DFT-r2SCAN predicts that Si₄CSn₃ (Pm, No. 6) has a heat of formation of 0.33 eV atom⁻¹.
PET-OMAD-S (machine-learned potential) gives Ag₂Ga₂SSe₃ (P3m1, No. 156) (remark: doubtful: it includes the strain energy of another functional's geometry) a heat of formation of -0.10 eV atom⁻¹.
MACE-MPA-0 (machine-learned potential) predicts that Cu₃Pd₅ (I4/mmm, No. 139) has a heat of formation of -0.08 eV atom⁻¹.
MACE-MPA-0 (machine-learned potential) predicts that Ru₄GeSi (P6̄m2, No. 187) has a heat of formation of -0.09 eV atom⁻¹.
SCAN gives TaVN₂ (P6̄m2, No. 187) (P6̄m2 ordered phase, 33% dissimilar pairs) (remark: doubtful: it includes the strain energy of another functional's geometry) a heat of formation of -1.04 eV atom⁻¹.
MACE-MPA-0 (machine-learned potential) gives MnSbS₃ (C2/m, No. 12) (remark: doubtful: it includes the strain energy of another functional's geometry) a heat of formation of -0.30 eV atom⁻¹.
rev-vdW-DF2 gives Sc₃B₅N₈ (Pmm2, No. 25) a heat of formation of -0.85 eV atom⁻¹.
vdW-DF predicts that Ba₂HfZrO₆ (P4/mmm, No. 123) (remark: doubtful: it includes the strain energy of another functional's geometry) has a heat of formation of -3.60 eV atom⁻¹.